Simulation summary

When Li2Ag11Te2 in P-3 is calculated with r²SCAN, the atomic volume is 20.4 A^3/atom.

We ran r²SCAN on IrSi64 in R-3m and found that its ΔHf is 0.03 eV/atom.

When the (11-20) surface of hexagonal titanium(II) sulfide in P-6m2, No. 187 is calculated with r²SCAN, the work function is 3.63 eV.

We ran HSE06 on CsNbSBr4 in C2 and found that its calculated VBM–CBM gap is 2.65 eV.

When triclinic Cu7HfMo3O16(CO4) in P1, No. 1 is calculated with HSE06, the calculated direct gap Eg^dir is 2.73 eV, the density is 4.73 g/cm³ and the energy above the convex hull of competing phases is 104 meV atom⁻¹.

When tetragonal RhIn2Ga in P42/mnm, No. 136 is calculated with r²SCAN+rVV10, the calculated VBM–CBM gap is 0.00 eV.

When Li2BiAsS4 in P21 is calculated with r²SCAN+D4, the atomic volume is 21.5 A^3/atom.

When cubic Ni5Co3O8 in Im-3m, No. 229 is calculated with r²SCAN+U, the calculated direct gap Eg^dir is 3.15 eV.

When half-Heusler MgCuSb is calculated with r²SCAN, the density is 5.89 g/cm³, the energy above the convex hull of competing phases is -52 meV atom⁻¹, the cohesion energy is 3.05 eV/atom and the electronic DOS g(EF) is 0.11 per eV per atom.

When the (011) surface of orthorhombic RbNa2As in Pmmn, No. 59 is calculated with RPBE (remark: relaxed again to a c axis 7% longer than its try's), the C adsorption energy (RPBE) is 4.57 eV.

We ran r²SCANh on SrZn7Sc16O32 in P-43m and found that its net spin moment is 0.00 μ_B/atom.

We ran G0W0 from HSE06 with spin-orbit coupling on PbAs2O6 in P-31m (start: HSE06) and found that its calculated VBM–CBM gap is 4.89 eV.

We ran r²SCAN+rVV10 on orthorhombic Sc8HTe12 in Amm2, No. 38 (treated as non-magnetic) and found that its density is 5.27 g/cm³, its cohesion energy is 4.43 eV/atom and its electronic DOS g(EF) is 0.237 per eV per atom.

We ran B3LYP on triclinic Ba15SrThSn15O48 in P1, No. 1 and found that its net spin moment is 0.00 μ_B/atom.

We ran a learned potential, on slabs that it relaxed and DFT didn't on cubic Ga2WN4 in Fd-3m, No. 227 and found that its weighted surface energy ⟨γ⟩ from the Wulff construction (slabs optimised with an ML potential, not with DFT) is 1.40 J m-2, its fractional contribution of the dominant facet family to the Wulff surface area, using MLFF-relaxed rather than DFT-relaxed slabs is 68 %, its equilibrium crystal shape (ECS) flatness (slabs relaxed by ML potential, not DFT) is 1, its elongation of the Wulff polyhedron based on surface slabs relaxed by a machine-learned force field instead of DFT is 1 and its Wulff particle sphericity Ψ (surface slabs relaxed by a machine-learning force field, not DFT) is 0.94.

When monoclinic Ag2HgSiSeS3 in Cm, No. 8 is calculated with r²SCAN, the net spin moment is 0.00 μ_B/atom.